When O₆SrTeTi [P312] is calculated with r²SCAN+rVV10, the electron effective mass for density of states calculations is 1.06 m_0, the effective electron mass mn* in the direction of lowest mass is 0.69 m_0, the electron effective mass in the heaviest direction is 3.21 m_0, the CB to CB+1 separation ΔE at the CBM k-point is 1.23 eV, the density of states effective mass of holes mdh is 13.62 m_0 and the hole effective mass in the lightest direction is 3.84 m_0.
We ran r²SCAN+rVV10 on BiCl₆LiMg [R3] and found that its electron effective mass for density of states calculations is 3.09 m_0, its effective electron mass mn* in the direction of lowest mass is 0.93 m_0, its CB to CB+1 separation ΔE at the CBM k-point is 1.04 eV, its density of states effective mass of holes mdh is 12.86 m_0, its hole effective mass in the lightest direction is 2.90 m_0 and its mh* along the heaviest direction is 22.17 m_0.
When vacancy-ordered double perovskite Br₆Cs₂Te [Fm3̄m] is calculated with DFT (r2SCAN), the electron effective mass for density of states calculations is 1.10 m_0, the effective electron mass mn* in the direction of lowest mass is 0.44 m_0, the electron effective mass in the heaviest direction is 0.44 m_0, the CB to CB+1 separation ΔE at the CBM k-point is 1.22 eV, the density of states effective mass of holes mdh is 7.05 m_0 and the hole effective mass in the lightest direction is 1.81 m_0.
When BeO₂Zn [Pna2₁] is calculated with r²SCAN+rVV10, the electron effective mass for density of states calculations is 0.39 m_0, the effective electron mass mn* in the direction of lowest mass is 0.37 m_0, the electron effective mass in the heaviest direction is 0.43 m_0, the CB to CB+1 separation ΔE at the CBM k-point is 3.65 eV, the density of states effective mass of holes mdh is 3.00 m_0 and the hole effective mass in the lightest direction is 1.42 m_0.
When vacancy-ordered double perovskite Cs2SnCl6 [Fm-3m] is calculated with r²SCAN+rVV10, the electron effective mass for density of states calculations is 0.55 m_0, the effective electron mass mn* in the direction of lowest mass is 0.57 m_0, the electron effective mass in the heaviest direction is 0.57 m_0, the CB to CB+1 separation ΔE at the CBM k-point is 3.90 eV, the density of states effective mass of holes mdh is 8.72 m_0 and the hole effective mass in the lightest direction is 2.47 m_0.
We ran r²SCAN+rVV10 on GaCl [C2/m] and found that its electron effective mass for density of states calculations is 0.61 m_0, its effective electron mass mn* in the direction of lowest mass is 0.37 m_0, its electron effective mass in the heaviest direction is 1.04 m_0, its CB to CB+1 separation ΔE at the CBM k-point is 0.84 eV, its density of states effective mass of holes mdh is 1.21 m_0 and its hole effective mass in the lightest direction is 0.06 m_0.
We ran DFT (r2SCAN) on BaBiIO₂ [Cmcm] and found that its electron effective mass for density of states calculations is 0.88 m_0, its effective electron mass mn* in the direction of lowest mass is 0.39 m_0, its electron effective mass in the heaviest direction is 2.76 m_0, its CB to CB+1 separation ΔE at the CBM k-point is 0.75 eV, its density of states effective mass of holes mdh is 5.11 m_0 and its hole effective mass in the lightest direction is 1.27 m_0.
We ran r²SCAN+rVV10 on BiF₆Rb [R3̄] and found that its electron effective mass for density of states calculations is 1.14 m_0, its effective electron mass mn* in the direction of lowest mass is 1.19 m_0, its electron effective mass in the heaviest direction is 1.23 m_0, its CB to CB+1 separation ΔE at the CBM k-point is 5.00 eV, its density of states effective mass of holes mdh is 32.64 m_0 and its hole effective mass in the lightest direction is 9.12 m_0.
We ran DFT (r2SCAN) on Br₆Ca₂Cd [R3̄] and found that its electron effective mass for density of states calculations is 0.58 m_0, its effective electron mass mn* in the direction of lowest mass is 0.57 m_0, its electron effective mass in the heaviest direction is 0.77 m_0, its CB to CB+1 separation ΔE at the CBM k-point is 2.16 eV, its density of states effective mass of holes mdh is 2.61 m_0 and its hole effective mass in the lightest direction is 0.75 m_0.